DFT results

1. Ru 3-atom cluster on dimerized Si(100)-(2×1) carrying a single H on every dimer atom, most stable structure found, including reactions with the surface: rev-vdW-DF2 (remark: the same calculation in r2SCAN+rVV10 missed its lab check; an atom lies within the surface; it reacts with the surface, and a lower structure may well be missing) binding energy per atom relative to isolated adatoms (positive = bound) 0.96 eV, ΔE per atom relative to bulk metal 1.45 eV, E_bind per atom, free-atom reference (positive = stable) 5.71 eV